DFT results

When NiCo2MnN in P4/mmm is calculated with r2SCAN meta-GGA, the colour CIELAB (L*) is 78, the colour CIELAB (a*) is -1, the colour CIELAB (b*) is 3 and the colour CIELAB (C*) is 3. When Zn2Ag5Ca4 in P2/m is calculated with r2SCAN meta-GGA, the colour CIELAB (L*) is 88, the colour CIELAB (a*) is -3, the colour CIELAB (b*) is 5 and the colour CIELAB (C*) is 5. We ran r2SCAN meta-GGA on cubic Laves phase Pt2Ho and found that its colour CIELAB (L*) is 82, its colour CIELAB (a*) is -6, its colour CIELAB (b*) is -4 and its colour CIELAB (C*) is 7. We ran r2SCAN meta-GGA on Y3NiSn7 in Amm2 and found that its colour CIELAB (L*) is 82, its colour CIELAB (a*) is 0.00, its colour CIELAB (b*) is 1 and its colour CIELAB (C*) is 1.